Calculations on β-cristobalite SiO2 [I-42d] (+4.5% biaxial strain in the (110) plane) with DFT-r2SCAN yield a lowest Γ-point phonon frequency excluding acoustic modes (imaginary reported as negative) of 100.5 cm⁻¹.

With DFT-PBEsol, we obtain for InAlSi2 [P4/mmm, No. 123] a lowest Γ-point phonon frequency excluding acoustic modes (imaginary reported as negative) of 69.22 cm⁻¹.

Calculations on TaPt [Cmcm, No. 63] (biaxially strained by +3% in the (010) plane, cell otherwise fixed) with DFT-r2SCAN yield a lowest Γ-point phonon frequency excluding acoustic modes (imaginary reported as negative) of 70.91 cm⁻¹.

Calculations on cubic Laves phase TiCr2 (+1.12% shear deformation between [001] and [110]) with DFT-PBEsol yield a lowest Γ-point phonon frequency excluding acoustic modes (imaginary reported as negative) of 234.5 cm⁻¹.